| crystal | functional | remark | log10(k_f/s⁻¹) at 200 °C, per site at unit coverages | log10(k_f/s⁻¹) at 300 °C, per site at unit coverages | log10(k_f/s⁻¹) at 400 °C, per site at unit coverages | log10 k_b (s⁻¹ per site, unit coverages) at 300 °C |
|---|---|---|---|---|---|---|
| the reaction ScCp2Cl* + Al* → ScCp2* + AlCl* on Al/Sc-terminated Al3Sc(111) | harmonic transition-state theory on rev-vdW-DF2 | this method missed its lab check on barriers | 8.6 | 9.3 | 9.9 | 9.6 |